Simulation summary

trigonal ScInGaN3 [P3m1] (uniaxial strain ∥ [1-100]: +2.25%, transverse dimensions constant) was studied in PBE (remark: doubtful), where its static dielectric constant κ equals 14.
cassiterite (SnO2) was studied in PBEsol (remark: doubtful), where its static dielectric constant κ equals 12. Experimentally, it has a static permittivity of 13 (cassiterite, natural mineral grains).
demicheleite-(Br) (BiSBr) (biaxial ε∥ = -4.5%, (100) plane) was studied in PBE+D3(BJ), where its static dielectric constant κ equals 28.
2H-WSe2 (biaxial ε∥ = +1.2%, (0001) plane) was studied in PBE+D3(BJ), where its static dielectric constant κ equals 13. Experimentally, unstrained WSe2 (P63/mmc) has a static permittivity of 16 (in the basal plane).
orthorhombic HfSnO4 [Cmmm] (biaxial ε∥ = +1%, (001) plane) was studied in PBE, where its static dielectric constant κ equals 18.
elpasolite (K2NaAlF6) was studied in PBEsol, where its static dielectric constant κ equals 7.
cubic ordered Ba0.75Sr0.25Te [Pm-3m] (uniaxial [110] strain of -2%) was studied in PBEsol, where its static dielectric constant κ equals 13.
Within PBEsol, orthorhombic SrSc2TiO6 [Imm2] (using the BaSc2TiO6 cell parameters) is found to have a static dielectric constant κ of 22.
TiSiO4 [F-43m] (+1.5% biaxial strain in the (001) plane) was studied in PBE, where its static dielectric constant κ equals 5. As measured, Ti0.5Si0.5O2 (alloy) has a static permittivity of 23 (sol-gel film calcined at 600 C, 0.5 kHz to 13 MHz, approximate).
Within PBEsol, chalcopyrite CuBS2 is found to have a static dielectric constant κ of 10.
hexagonal AgBiO2 [P63/mmc] was studied in PBEsol (remark: doubtful), where its static dielectric constant κ equals 55.
rhombohedral CdPtF6 [R-3] was studied in PBE, where its static dielectric constant κ equals 6.